First-principles data

formula & symmetry & theory & result \\
\hline
C$_8$H$_6$N$_4$O$_2$ & P2$_1$/c & r2SCAN+rVV10 & closest H–O contact distance 1.01 Å; closest C–H contact distance 1.08 Å; closest C–O contact distance 1.22 Å; N–N nearest-neighbor distance 1.28 Å; closest C–N contact distance 1.32 Å; C–C nearest-neighbor distance 1.39 Å \\
Rb$_5$O$_2$F & Cmcm & r2SCAN+rVV10 & closest Rb–O contact distance 2.68 Å; closest Rb–F contact distance 2.80 Å \\
Sr$_2$CaZn$_9$ & R$\bar{3}$m & r²SCAN & Zn–Zn nearest-neighbor distance 2.60 Å; closest Ca–Zn contact distance 3.22 Å; closest Sr–Zn contact distance 3.25 Å \\
Rb$_2$HgTe & Fm$\bar{3}$m & r2SCAN+rVV10 & closest Rb–Hg contact distance 3.68 Å; closest Rb–Te contact distance 3.68 Å \\
C10H15NO2S & P21 & r2SCAN+rVV10 & closest H–O contact distance 1.00 Å; closest H–N contact distance 1.02 Å; closest C–H contact distance 1.08 Å; closest C–O contact distance 1.34 Å; C–C nearest-neighbor distance 1.38 Å; closest O–S contact distance 1.46 Å \\
Y$_2$Zn$_2$Ga & Cmmm & r²SCAN & Zn–Zn nearest-neighbor distance 2.54 Å; closest Zn–Ga contact distance 2.75 Å; closest Y–Zn contact distance 3.01 Å \\
La$_5$Sc$_4$Ag$_4$ & I4/m & r²SCAN & closest Sc–Ag contact distance 2.76 Å; closest La–Ag contact distance 3.12 Å \\
Sc2Se3 & R-3c & r²SCAN & closest Sc–Se contact distance 2.68 Å \\
Pd$_5$Pb$_3$ & C2/c & r²SCAN & closest Pd–Pb contact distance 2.74 Å \\
LaMnPdGe$_2$ & I$\bar{4}$m2 & r²SCAN & Ge–Ge nearest-neighbor distance 2.54 Å; closest Mn–Ge contact distance 2.56 Å; closest Pd–Ge contact distance 2.56 Å; closest La–Ge contact distance 3.28 Å \\
Nd$_2$NF$_3$ & C2/m & r²SCAN & closest Nd–N contact distance 2.33 Å; closest Nd–F contact distance 2.38 Å \\
C$_{18}$H$_{14}$Cl$_2$PdSe$_2$ & P$\bar{1}$ & r2SCAN+rVV10 & closest C–H contact distance 1.08 Å; C–C nearest-neighbor distance 1.38 Å; closest C–Se contact distance 1.93 Å; closest Pd–Cl contact distance 2.34 Å \\
Li2Cu2PuS4 & C2/m & r²SCAN & closest Cu–S contact distance 2.28 Å; closest Li–S contact distance 2.57 Å; closest Pu–S contact distance 2.70 Å \\
Ca$_5$Au$_4$Ge & P4/mmm & r²SCAN & closest Ca–Au contact distance 3.11 Å; closest Ca–Ge contact distance 3.14 Å \\
Sr$_2$Rh$_4$Sn$_3$Ge & P$\bar{4}$m2 & r²SCAN & closest Rh–Ge contact distance 2.59 Å; closest Rh–Sn contact distance 2.59 Å; closest Sr–Sn contact distance 3.44 Å \\
RhTi$_2$Se$_6$ & C2/m & r2SCAN+rVV10 & closest Ti–Se contact distance 2.45 Å; closest Rh–Se contact distance 2.51 Å \\
NpCr$_2$Si$_2$C & P4/mmm & r²SCAN & closest Cr–C contact distance 1.97 Å; Si–Si nearest-neighbor distance 2.39 Å; closest Np–C contact distance 2.72 Å \\
Zr$_2$AgZn & P4mm & r²SCAN & closest Ag–Zn contact distance 2.69 Å; closest Zr–Zn contact distance 2.98 Å; closest Zr–Ag contact distance 3.07 Å \\
CsTl$_2$LaBr$_6$ & R3 & r2SCAN+rVV10 & closest La–Br contact distance 2.93 Å; closest Tl–Br contact distance 3.23 Å; closest Cs–Br contact distance 3.49 Å \\
Cu4In & Imma & r²SCAN & Cu–Cu nearest-neighbor distance 2.43 Å; closest Cu–In contact distance 2.65 Å \\
RuO$_2$ & Pa$\bar{3}$ & r²SCAN & closest Ru–O contact distance 1.98 Å \\
Pb2ScUS6 & P21/c & r²SCAN & closest Sc–S contact distance 2.58 Å; closest U–S contact distance 2.61 Å; closest Pb–S contact distance 2.88 Å \\
Sr$_3$CaSe$_4$ & P4/mmm & r2SCAN+rVV10 & closest Ca–Se contact distance 3.00 Å; closest Sr–Se contact distance 3.04 Å \\
Pd$_3$Au$_3$Ga$_2$ & P$\bar{6}$2m & r²SCAN & closest Pd–Ga contact distance 2.60 Å; closest Au–Ga contact distance 2.75 Å \\